We ran r2SCAN+U on mercury(II) metavanadate (#60) and found that its bulk modulus is 126 GPa.
We ran r2SCAN+rVV10 on the BaAu2Bi2(103) surface (#139) and found that its surface energy is 0.7 J/m².
We ran DFT-r2SCAN on V4CP3 (#164) and found that its shear modulus is 114 GPa and its Young's modulus is 280 GPa.
When Sr3TlGa4Al3Ge16 (#218) is calculated with DFT-r2SCAN, the formation energy is -0.2 eV per atom.